Relaxed structures from a DFT study of Sn on C's site at the 90° Shockley partial in C (Fd-3m)

They can include metastable forms and reference structures, such as a clean host or a free molecule. Learned potentials proposed many of the starting structures, and made any amorphous part.

The defect in the dipole's cell (C575Sn), relaxed in r2SCAN:
576
Lattice="12.3639 -12.4029 0.0097 13.8274 12.4029 -0.0127 0 0 10.0687" pbc="T T T"
C 12.923 -10.571 0.017
C 14.334 -10.04 0.018
C 9.911 -8.522 0.013
C 14.275 -8.497 0.013
C 11.36 -7.993 0.013
C 15.698 -7.968 0.01
C 6.919 -6.461 0.012
C 11.336 -6.442 0.01
C 15.685 -6.441 0.009
C 8.393 -5.927 0.004
C 12.794 -5.928 0.01
C 17.127 -5.939 0.004
C 12.812 -4.383 0.009
C 17.144 -4.415 0.012
C 14.274 -3.875 0.01
C 18.59 -3.929 0.025
C 5.402 -3.849 0.004
C 9.894 -3.845 0.005
C 22.87 -2.421 0.021
C 9.955 -2.291 0.007
C 14.32 -2.328 0.021
C 2.365 -1.815 0.016
C 11.469 -1.791 0.007
C 15.766 -1.83 0.027
C 2.198 -0.249 0.033
C 11.623 -0.245 0.017
C 0.71 0.263 0.017
C 4.98 0.312 0.046
C 13.108 0.262 0.004
C 13.25 1.809 0.005
C 17.681 1.778 -0.003
C 22.376 1.77 0.012
C 4.833 1.885 0.007
C 8.998 1.921 0.018
C 19.255 2.247 0.04
C 14.739 2.322 0.002
C 23.81 2.333 0.007
C 10.431 2.373 0.006
C 19.265 3.825 0.018
C 10.488 3.898 0.005
C 14.814 3.866 0.002
C 7.639 4.421 -0.001
C 11.934 4.395 0.003
C 16.299 4.375 0.003
C 20.756 4.356 0.007
C 7.65 5.913 0.014
C 11.959 5.926 0.003
C 16.318 5.928 0.001
C 9.087 6.429 0.014
C 13.403 6.442 0.001
C 17.789 6.447 0.003
C 9.085 7.945 0.025
C 13.389 7.982 0
C 17.769 8.011 -0.002
C 10.516 8.46 0.004
C 14.826 8.507 -0.001
C 14.764 10.053 -0.001
C 11.885 10.543 0.004
C 18.62 -2.371 0.097
C 20.085 -1.914 0.12
C 8.774 0.441 0.173
C 20.411 -0.439 0.411
C 7.273 0.451 0.843
C 21.907 -0.44 1.093
C 6.947 1.935 1.14
C 7.661 -3.816 1.234
C 7.672 -2.236 1.203
C 9.258 -1.744 1.248
C 18.091 -0.295 1.243
C 15.275 0.254 1.248
C 5.482 4.451 1.232
C 10.752 -10.586 1.272
C 12.176 -10.052 1.274
C 12.106 -8.506 1.271
C 16.424 -8.475 1.262
C 9.147 -8.025 1.271
C 13.542 -7.984 1.27
C 9.127 -6.45 1.266
C 13.521 -6.443 1.268
C 17.842 -6.446 1.256
C 19.288 -5.966 1.268
C 6.179 -5.936 1.27
C 10.599 -5.928 1.268
C 14.967 -5.929 1.266
C 19.293 -4.46 1.276
C 10.613 -4.368 1.267
C 14.985 -4.393 1.266
C 6.17 -4.347 1.26
C 20.725 -3.966 1.31
C 12.095 -3.863 1.268
C 16.437 -3.894 1.267
C 20.729 -2.465 1.349
C 16.489 -2.354 1.272
C 3.134 -2.321 1.275
C 12.155 -2.315 1.272
C 17.955 -1.874 1.311
C 22.132 -1.939 1.264
C 4.592 -1.763 1.283
C 13.635 -1.807 1.27
C 13.781 -0.259 1.262
C 4.437 -0.203 1.344
C 9.513 -0.196 1.311
C 24.75 0.247 1.252
C 2.893 0.29 1.304
C 10.968 0.28 1.282
C 19.902 1.71 1.336
C 11.1 1.83 1.268
C 15.438 1.799 1.258
C 2.712 1.852 1.269
C 21.537 2.226 1.272
C 12.563 2.331 1.265
C 16.969 2.306 1.262
C 4.1 2.398 1.26
C 8.329 2.463 1.251
C 21.493 3.822 1.263
C 8.351 3.945 1.262
C 12.636 3.873 1.262
C 17.025 3.854 1.264
C 18.527 4.35 1.275
C 9.788 4.42 1.263
C 14.101 4.385 1.26
C 9.805 5.932 1.269
C 14.127 5.928 1.259
C 18.533 5.93 1.265
C 11.242 6.437 1.264
C 15.586 6.447 1.259
C 11.233 7.963 1.263
C 15.569 7.997 1.258
C 12.657 8.492 1.259
C 17.023 8.529 1.258
C 12.609 10.034 1.258
C 14.015 10.567 1.259
C 13.861 12.138 1.258
C 19.552 0.173 1.467
C 7.37 -0.165 2.316
C 22.499 0.202 2.442
C 6.206 2.463 2.435
C 12.927 -10.569 2.532
C 14.337 -10.037 2.534
C 9.905 -8.528 2.527
C 14.276 -8.497 2.528
C 11.359 -7.997 2.528
C 15.7 -7.972 2.524
C 6.918 -6.462 2.528
C 11.336 -6.444 2.526
C 15.685 -6.446 2.523
C 8.39 -5.924 2.521
C 12.794 -5.929 2.525
C 17.123 -5.943 2.517
C 12.812 -4.383 2.524
C 17.135 -4.43 2.521
C 8.393 -4.341 2.512
C 18.575 -3.962 2.525
C 14.276 -3.875 2.522
C 5.434 -3.818 2.523
C 9.886 -3.839 2.526
C 18.593 -2.469 2.531
C 22.836 -2.404 2.526
C 9.935 -2.281 2.53
C 14.335 -2.33 2.52
C 5.393 -2.221 2.515
C 2.358 -1.817 2.529
C 11.455 -1.788 2.531
C 15.801 -1.83 2.515
C 7.019 -1.702 2.451
C 15.935 -0.274 2.503
C 24.045 -0.292 2.483
C 2.193 -0.247 2.539
C 11.612 -0.243 2.546
C 17.398 0.21 2.474
C 0.716 0.264 2.523
C 13.105 0.266 2.53
C 13.25 1.811 2.523
C 17.65 1.761 2.535
C 22.339 1.764 2.503
C 4.808 1.937 2.526
C 8.967 1.867 2.516
C 10.416 2.349 2.524
C 14.74 2.325 2.517
C 23.799 2.322 2.511
C 10.481 3.887 2.521
C 14.815 3.869 2.518
C 6.203 3.958 2.472
C 7.635 4.444 2.508
C 11.932 4.388 2.52
C 16.3 4.383 2.518
C 20.755 4.352 2.526
C 7.641 5.947 2.519
C 11.957 5.921 2.519
C 16.32 5.935 2.517
C 9.085 6.434 2.529
C 13.402 6.44 2.518
C 17.796 6.456 2.52
C 9.082 7.942 2.543
C 13.388 7.98 2.516
C 17.78 8.029 2.515
C 10.506 8.467 2.523
C 14.824 8.505 2.516
C 14.763 10.051 2.514
C 11.862 10.547 2.508
C 19.981 -1.939 2.641
C 8.822 0.31 2.553
C 19.248 2.245 2.581
C 19.261 3.823 2.551
C 5.03 0.441 2.697
C 19.653 -0.448 2.935
C 6.52 0.447 3.375
C 18.142 -0.426 3.599
C 17.921 -1.923 3.719
C 21.954 -0.315 3.734
C 6.85 1.924 3.669
C 5.485 4.447 3.75
C 10.742 -10.589 3.783
C 12.171 -10.055 3.788
C 12.104 -8.508 3.787
C 16.422 -8.47 3.787
C 9.157 -8.009 3.787
C 13.54 -7.986 3.786
C 9.134 -6.444 3.782
C 13.52 -6.445 3.784
C 17.844 -6.446 3.771
C 19.288 -5.959 3.783
C 6.178 -5.937 3.786
C 10.602 -5.924 3.783
C 14.964 -5.932 3.781
C 19.293 -4.45 3.792
C 6.17 -4.351 3.78
C 10.616 -4.368 3.782
C 14.982 -4.4 3.78
C 20.729 -3.957 3.816
C 12.097 -3.863 3.782
C 16.429 -3.905 3.774
C 7.657 -3.817 3.77
C 16.475 -2.375 3.764
C 20.726 -2.448 3.844
C 3.124 -2.331 3.781
C 12.159 -2.316 3.78
C 7.665 -2.233 3.752
C 22.105 -1.892 3.773
C 4.56 -1.764 3.779
C 13.638 -1.807 3.772
C 9.219 -1.745 3.809
C 13.787 -0.257 3.778
C 4.288 -0.196 3.841
C 24.739 0.247 3.752
C 2.843 0.284 3.807
C 10.919 0.287 3.818
C 15.273 0.257 3.762
C 11.091 1.83 3.788
C 15.433 1.804 3.774
C 2.707 1.855 3.786
C 12.562 2.329 3.781
C 16.953 2.32 3.768
C 21.585 2.296 3.79
C 4.1 2.414 3.786
C 8.293 2.382 3.755
C 8.334 3.907 3.762
C 12.636 3.872 3.779
C 17.02 3.862 3.774
C 21.524 3.851 3.781
C 9.779 4.401 3.776
C 14.102 4.384 3.777
C 18.522 4.36 3.79
C 9.799 5.922 3.78
C 14.126 5.927 3.776
C 18.531 5.933 3.781
C 11.24 6.43 3.776
C 15.586 6.445 3.776
C 11.231 7.956 3.774
C 15.567 7.994 3.774
C 12.656 8.491 3.772
C 17.019 8.524 3.773
C 12.606 10.036 3.765
C 14.016 10.568 3.768
C 13.864 12.137 3.76
C 9.367 -0.2 3.858
C 20.128 1.734 3.853
C 20.502 0.184 3.98
C 6.428 -0.183 4.83
C 17.534 0.268 4.933
C 12.922 -10.571 5.05
C 9.909 -8.524 5.047
C 14.274 -8.497 5.046
C 11.359 -7.994 5.046
C 15.698 -7.968 5.042
C 6.919 -6.461 5.046
C 11.336 -6.443 5.043
C 15.685 -6.441 5.039
C 8.393 -5.927 5.038
C 12.793 -5.928 5.042
C 17.127 -5.939 5.031
C 8.399 -4.351 5.028
C 12.812 -4.383 5.041
C 17.142 -4.415 5.033
C 14.274 -3.875 5.035
C 18.586 -3.93 5.041
C 5.402 -3.849 5.038
C 9.894 -3.845 5.04
C 18.613 -2.366 4.974
C 22.857 -2.422 5.017
C 5.343 -2.294 5.029
C 9.955 -2.291 5.043
C 14.32 -2.328 5.02
C 2.364 -1.815 5.05
C 11.469 -1.791 5.04
C 15.765 -1.828 4.998
C 6.796 -1.728 4.963
C 15.968 -0.269 4.988
C 24.095 -0.287 5.011
C 22.647 0.195 4.975
C 0.709 0.263 5.05
C 13.109 0.263 5.036
C 13.251 1.809 5.039
C 17.685 1.784 4.989
C 22.37 1.764 5.039
C 4.833 1.885 5.04
C 14.74 2.322 5.034
C 23.808 2.33 5.038
C 6.207 2.44 4.965
C 10.431 2.373 5.04
C 19.266 3.826 5.047
C 6.199 3.942 4.996
C 10.488 3.898 5.038
C 14.815 3.866 5.036
C 7.639 4.42 5.012
C 11.934 4.395 5.037
C 16.3 4.375 5.036
C 20.756 4.356 5.04
C 7.65 5.911 5.013
C 11.958 5.926 5.036
C 16.318 5.928 5.036
C 9.086 6.426 5.039
C 13.403 6.442 5.034
C 17.789 6.447 5.038
C 13.388 7.982 5.032
C 17.769 8.011 5.033
C 10.513 8.459 5.026
C 14.825 8.507 5.032
C 14.763 10.053 5.032
C 11.876 10.542 5.015
C 14.334 -10.041 5.051
C 20.081 -1.922 5.131
C 2.197 -0.249 5.067
C 11.624 -0.245 5.051
C 4.981 0.312 5.08
C 8.998 1.921 5.051
C 19.256 2.249 5.06
C 9.083 7.941 5.053
C 8.774 0.441 5.207
C 20.412 -0.443 5.424
C 7.273 0.452 5.876
C 17.815 -1.714 6.013
C 21.915 -0.447 6.114
C 16.448 -2.324 6.234
C 7.673 -2.236 6.238
C 18.068 -0.239 6.212
C 6.946 1.936 6.172
C 10.749 -10.588 6.304
C 12.173 -10.054 6.307
C 12.105 -8.508 6.304
C 16.42 -8.483 6.294
C 9.147 -8.026 6.305
C 13.54 -7.987 6.303
C 9.127 -6.451 6.3
C 17.838 -6.466 6.279
C 13.52 -6.444 6.3
C 19.305 -6.017 6.263
C 6.179 -5.937 6.305
C 10.6 -5.928 6.302
C 14.964 -5.934 6.298
C 19.309 -4.542 6.285
C 10.615 -4.368 6.301
C 14.987 -4.393 6.296
C 6.17 -4.348 6.294
C 20.734 -3.979 6.344
C 12.099 -3.862 6.301
C 16.44 -3.899 6.285
C 7.661 -3.816 6.268
C 3.133 -2.322 6.309
C 12.164 -2.315 6.302
C 22.168 -1.947 6.261
C 4.591 -1.764 6.317
C 13.65 -1.807 6.294
C 9.26 -1.744 6.284
C 13.79 -0.26 6.289
C 9.514 -0.195 6.346
C 24.745 0.244 6.281
C 2.892 0.289 6.338
C 10.97 0.28 6.317
C 15.286 0.252 6.271
C 2.71 1.849 6.303
C 11.101 1.83 6.303
C 15.444 1.795 6.287
C 21.536 2.223 6.303
C 12.565 2.33 6.299
C 16.973 2.295 6.286
C 4.098 2.394 6.293
C 8.329 2.465 6.282
C 17.028 3.847 6.294
C 21.493 3.821 6.296
C 8.351 3.946 6.289
C 12.637 3.872 6.296
C 18.528 4.346 6.308
C 5.479 4.44 6.26
C 9.788 4.42 6.295
C 14.102 4.384 6.295
C 9.805 5.931 6.3
C 14.126 5.928 6.294
C 18.533 5.928 6.299
C 11.241 6.438 6.295
C 15.587 6.446 6.294
C 11.232 7.964 6.293
C 15.568 7.997 6.292
C 12.656 8.492 6.29
C 17.022 8.528 6.293
C 12.603 10.032 6.283
C 14.011 10.566 6.288
C 13.858 12.136 6.288
C 20.782 -2.462 6.356
C 4.437 -0.203 6.378
C 19.903 1.714 6.36
C 19.562 0.186 6.475
C 7.37 -0.164 7.351
C 8.394 -4.341 7.546
Sn 18.582 -2.468 7.533
C 5.392 -2.222 7.549
C 15.808 -1.816 7.549
C 7.019 -1.702 7.485
C 15.937 -0.269 7.537
C 24.048 -0.294 7.516
C 17.399 0.211 7.519
C 22.509 0.197 7.481
C 22.34 1.762 7.537
C 23.798 2.321 7.545
C 6.205 2.461 7.469
C 6.203 3.954 7.506
C 7.638 4.435 7.543
C 17.78 8.027 7.549
C 14.823 8.505 7.549
C 14.759 10.05 7.547
C 11.869 10.545 7.541
C 12.923 -10.573 7.566
C 14.332 -10.043 7.568
C 9.905 -8.528 7.562
C 14.269 -8.508 7.563
C 11.359 -7.997 7.562
C 15.688 -7.99 7.559
C 6.918 -6.463 7.562
C 15.666 -6.477 7.557
C 11.336 -6.444 7.56
C 17.086 -5.996 7.551
C 8.391 -5.925 7.555
C 12.796 -5.929 7.56
C 17.111 -4.509 7.557
C 12.817 -4.382 7.559
C 18.585 -4.313 7.564
C 14.284 -3.873 7.557
C 5.434 -3.819 7.558
C 9.889 -3.839 7.56
C 22.853 -2.408 7.562
C 9.94 -2.281 7.564
C 14.346 -2.328 7.554
C 2.356 -1.818 7.563
C 11.465 -1.788 7.566
C 2.191 -0.249 7.572
C 11.618 -0.244 7.58
C 0.713 0.261 7.556
C 8.822 0.312 7.587
C 13.114 0.263 7.564
C 13.255 1.808 7.557
C 17.654 1.755 7.572
C 4.807 1.934 7.56
C 8.967 1.871 7.551
C 19.249 2.241 7.616
C 14.746 2.319 7.552
C 10.416 2.35 7.558
C 19.262 3.819 7.586
C 10.479 3.887 7.555
C 14.817 3.865 7.552
C 11.931 4.388 7.555
C 16.303 4.374 7.553
C 20.756 4.35 7.56
C 7.651 5.926 7.554
C 11.956 5.922 7.554
C 16.321 5.931 7.551
C 9.088 6.428 7.565
C 13.401 6.44 7.552
C 17.797 6.453 7.554
C 9.089 7.938 7.579
C 13.387 7.981 7.55
C 10.513 8.465 7.558
C 20.329 -1.77 7.68
C 5.029 0.44 7.732
C 19.786 -0.419 7.922
C 6.52 0.447 8.41
C 18.074 -0.378 8.74
C 6.849 1.925 8.705
C 10.741 -10.59 8.818
C 12.17 -10.056 8.823
C 12.103 -8.509 8.822
C 16.419 -8.477 8.824
C 9.158 -8.008 8.822
C 13.539 -7.989 8.822
C 17.84 -6.465 8.817
C 9.135 -6.443 8.816
C 13.518 -6.447 8.82
C 6.178 -5.939 8.82
C 10.604 -5.924 8.818
C 14.961 -5.938 8.818
C 6.17 -4.351 8.814
C 10.618 -4.367 8.816
C 14.983 -4.401 8.819
C 12.101 -3.862 8.817
C 16.431 -3.911 8.825
C 7.657 -3.817 8.804
C 3.123 -2.331 8.815
C 12.168 -2.316 8.818
C 7.665 -2.233 8.786
C 4.559 -1.765 8.813
C 13.653 -1.806 8.817
C 9.221 -1.744 8.843
C 13.793 -0.259 8.817
C 21.984 -0.304 8.794
C 24.741 0.245 8.79
C 2.842 0.283 8.841
C 15.278 0.253 8.808
C 11.092 1.83 8.822
C 15.437 1.798 8.815
C 2.706 1.852 8.821
C 12.563 2.328 8.815
C 16.956 2.304 8.816
C 21.588 2.301 8.829
C 4.098 2.41 8.821
C 8.293 2.384 8.794
C 8.333 3.909 8.804
C 12.636 3.872 8.813
C 17.022 3.853 8.814
C 21.526 3.853 8.817
C 5.482 4.437 8.79
C 9.778 4.402 8.813
C 14.102 4.382 8.811
C 18.523 4.355 8.826
C 9.799 5.922 8.819
C 14.126 5.926 8.81
C 18.531 5.93 8.816
C 11.24 6.431 8.813
C 15.586 6.443 8.81
C 11.233 7.957 8.813
C 15.567 7.994 8.808
C 12.657 8.491 8.809
C 17.018 8.523 8.807
C 12.606 10.035 8.806
C 14.015 10.567 8.805
C 13.864 12.136 8.796
C 19.307 -6.006 8.855
C 19.311 -4.525 8.855
C 20.74 -3.958 8.851
C 16.439 -2.358 8.867
C 20.8 -2.426 8.913
C 22.164 -1.897 8.858
C 4.287 -0.196 8.875
C 9.368 -0.199 8.891
C 10.921 0.287 8.852
C 20.131 1.742 8.9
C 20.524 0.215 9.032
C 17.797 -1.785 9.083
C 6.428 -0.183 9.865
C 6.796 -1.728 9.996
C 22.659 0.201 10.026
C 17.52 0.257 10.032
C 6.207 2.44 10.003
C 6.199 3.942 10.039
C 8.399 -4.351 10.062
C 5.343 -2.294 10.062
C 15.959 -0.271 10.057
C 24.102 -0.285 10.057
